Computed values

| Formula | Case | Theory | Remark | Result |
|---|---|---|---|---|
| OH-covered SiO2 (101) surface (α-cristobalite model) with 4.9 (Si-O)3Si-OH groups per nm² | etch step (*CH2)(*O)2SiF + CH3F(g) → (*O)2SiF2 + *CH2(CH3) (CH3F breaking the Si-C back bond; CH2 in place of one of the site's O neighbours), A = 1.63 nm² per surface cell | HSE06-D3(BJ)//r2SCAN+rVV10 | not checked against measurements | adsorption energy before reaction (negative if bound) -0.33 eV |
| V_O defect in amorphous InGaZnO4 generated with a cooling rate of 3 K/ps | sample average, E_F set to the CBM, μ = ½E(O2) | HSE06 (relaxed in HSE06) | a learned potential made the glass; not checked against measurements | formation energy at the most stable site (charge +2) 2.24 eV; formation energy at the most stable site (charge 0) 2.60 eV |